{"formula": "W8Mo", "sg": "I4/mmm", "case": "neutral N interstitial, 27-atom cell, W-rich", "xc": "r²SCAN+SOC", "remark": "doubtful", "E_f [eV]": 1.57}
{"formula": "NbVO₄", "sg": "P-6m2", "case": "v(Nb)×, 24-atom supercell", "xc": "rVV10", "highest spin magnetic moment among all atomic sites [μB]": 0.625}
{"formula": "YZrAs", "sg": "I4/mmm", "case": "(100) surface, 4.0 Å film", "xc": "HISS", "remark": "doubtful: it includes the strain energy of another functional's geometry", "surface energy σ [J m-2]": 1.48}
{"formula": "Hf2NiCu3Al2", "sg": "P3m1", "case": "Sc substituting for Hf (14-fold site), 1 in 8", "xc": "vdW-DF3-opt2", "substitution energy E_sub [eV]": -0.12}
{"formula": "(11-20) ZnFrAs surface", "sg": "P-6m2", "case": "4.2 Å thick film", "xc": "r²SCAN", "calculated bandgap [eV]": 1.51}
{"formula": "Au₄CoRu₄", "sg": "I4/mmm", "xc": "HSEsol", "calculated bandgap [eV]": 0.00}
{"formula": "BaCoTe2O8", "sg": "C2/m", "case": "(100) surface, 8.5 Å film", "xc": "HISS", "calculated bandgap [eV]": 3.12}
{"formula": "LaY3Ni8", "sg": "Cm", "case": "neutral Ni vacancy (site 1 of 4), 36-atom cell", "xc": "HSE06", "near-Fermi-level density of states (DOS, window half-width ≈ 0.4 eV) [states/eV per atom]": 0.411}
{"formula": "(100) Ir₂MoTi₃ surface", "sg": "Cmmm", "case": "10.9 Å thick film", "xc": "r²SCAN", "near-Fermi-level density of states (DOS, window half-width ≈ 0.2 eV) [states/eV per atom]": 0.648}
{"formula": "antiperovskite MgCo3C", "sg": "Pm-3m", "case": "Li substituting for Mg, 1 in 8", "xc": "r²SCAN", "unit cell dimension a [angstrom]": 3.744, "mean distance between the dopant and its 12 nearest neighbours [angstrom]": 2.609, "relative change in volume per atom [%]": -0.790}
{"formula": "(100) Pt₂FeV surface", "sg": "Pmmn", "case": "4.3 Å thick film", "xc": "MVS", "remark": "doubtful", "work function φ [eV]": 4.77}
{"formula": "(110) Zr₂AsN surface", "sg": "P4/mmm", "case": "10.1 Å thick film", "xc": "r²SCAN", "nearest-neighbor distance averaged over all atoms [angstrom]": 2.296, "film thickness t from the outermost nuclear positions [angstrom]": 9.295, "shortest nearest-neighbor distance [angstrom]": 1.991}